DFT results

Within HSE06 hybrid DFT, a vacant O site next to a N substitutional on O in hexagonal La2O3 in P-3m1 (charge 0, spin 1/2, on the O site with 6 La at a mean 2.73 Å and the O site with 4 La at a mean 2.39 Å, about Cs symmetry, nucleus: La with 7 O at 2.35 to 2.75 Å, 3.82 Å from the atom with the most spin, mean of 2 alike) (remark: the isotropic part lacks core polarization) is found to have a ¹³⁹La isotropic hyperfine coupling constant of 11.3 MHz and a ¹³⁹La dipolar hyperfine term A_dip (A∥ = A_iso + 2A_dip) of 0.18 MHz. Within HSE06 hybrid DFT, La on Hf's site next to a vacancy of O in HfZrO4 in Pc (polar orthorhombic phase, Hf and Zr in alternate (001) planes, charge +2, spin 1/2, on the O site with 2 Hf and 1 Zr at a mean 2.11 Å, about C1 symmetry, nucleus: La with 8 O at 2.28 to 3.24 Å, part of the defect, 4.7 Å from the atom with the most spin) (remark: the defect's images may have set the spin's place; the isotropic part lacks core polarization) is found to have a ¹³⁹La isotropic hyperfine coupling constant of 32.4 MHz and a ¹³⁹La dipolar hyperfine term A_dip (A∥ = A_iso + 2A_dip) of 17.5 MHz.